{"formula": "clean Ru(0001) surface", "case": "reaction HfCp2Me2 → C12H15Hf* + H* (by C-H scission; HfCp2Me2 = bis(cyclopentadienyl)dimethylhafnium) at a full inhibitor layer of bis(dimethylamino)dimethylsilane (bound by SiMe2(NMe2)2 → SiC6H17N2* + ½ H2; 1.9 per nm²), cell footprint 1.57 nm²", "xc": "rev-vdW-DF2//r²SCAN+rVV10", "remark": "not checked against measurements; an unconfirmed saddle; the inhibitors move aside, over an unknown barrier", "transition-state energy relative to the separated reactants [eV]": 1.09, "activation energy from the adsorbed state [eV]": 1.66, "increase in TS energy caused by the inhibitor, relative to the uninhibited surface, each at its best site [eV]": 2.12}
{"formula": "hydroxylated monoclinic HfO2(-111), with 2.3 terminal OH and 2.3 bridging OH per nm²", "case": "reaction O-[C3H9Si]* + MoO2Cl2 → O-MoOCl2(O[C3H9Si])* at a full inhibitor layer of (dimethylamino)trimethylsilane (bound by SiMe3(NMe2) + H* → SiC3H9* + C2H7N; 3.1 per nm²), less one molecule per cell,, 1.31 nm² cell", "xc": "HSE06-D3(BJ)//r²SCAN+rVV10", "remark": "not checked against measurements; a higher saddle may lie on the way; the reference layer relaxed to a lower form", "transition-state energy relative to the separated reactants [eV]": -1.27, "activation energy from the adsorbed state [eV]": 0.87}
{"formula": "bare W(110)", "case": "reaction Mo(CO)6 → Mo(CO)5* + CO* at a full inhibitor layer of 1-octanethiol (bound by OctSH → C8H17S* + ½ H2; 6.1 per nm²), 1.48 nm² cell, gas at 10 Pa", "xc": "transition-state theory on r²SCAN+rVV10", "remark": "not checked against measurements; from a constrained structure, not a true saddle; the inhibitors move aside, over an unknown barrier; the top may be a constrained point on the way into the layer; with estimated vibrations", "log10 of the attempt frequency for reaction from the adsorbed state in s⁻¹ at 250 °C": 10.0, "log10 of the forward rate constant from the adsorbed state (s⁻¹) at 250 °C": -35.6}
{"formula": "clean TiN(100)", "case": "reaction Si2Cl6 → Si(SiCl3)Cl2* + Cl* at a full inhibitor layer of butanethiol (bound by BuSH → C4H9S* + ½ H2; 5.6 per nm²), 1.78 nm² supercell, gas pressure 10 Pa", "xc": "transition-state theory on r²SCAN+rVV10", "remark": "not checked against measurements; from a constrained structure, not a true saddle; the reference layer relaxed to a lower form; with estimated vibrations", "log10 of the attempt frequency for reaction from the adsorbed state in s⁻¹ at 400 °C": 11.8, "log10 of the forward rate constant from the adsorbed state (s⁻¹) at 400 °C": -16.8}